heavily arsenic-doped AlN (P63mc, 2.78% of the nitrogen replaced, 1.3×10²¹ dopant atoms/cm³), periodic neutral impurities, r2SCAN lattice of the undoped host, spin-orbit coupling neglected by LAK on r²SCAN geometries (remark: not checked against measurements; the valence band edge is ill-defined) -> calculated average energy of the As p in-gap band measured from the valence-band maximum 0.81 eV, calculated As-p impurity band bottom relative to EV 0.49 eV, calculated upper edge of the As p gap level relative to the VBM 1.08 eV, occupancy of the As p level in the band gap 100 %, As p gap level, fraction on As 37 %